{"compound": "the reaction Ir(Cp)* + H* → Ir* + CpH* on Ir(111)", "method": "rev-vdW-DF2", "remark": "the saddle is only one stage's, and another may be higher; DFT didn't follow the whole path", "length of the breaking Ir-C bond in the transition state [Å]": 3.33, "C-H separation at the saddle point for the nascent bond [Å]": 1.13, "transition-state imaginary-mode wavenumber with immobile slab atoms, sign dropped [cm^-1]": 50, "net Bader charge of the adsorbate at the transition state [e]": -0.07, "ZPVE correction to the forward barrier height [eV]": 0.05}